DFT results

Within r²SCAN with spin-orbit coupling, B2 FeSi is found to have a r2SCAN+SOC band gap of 0.00 eV.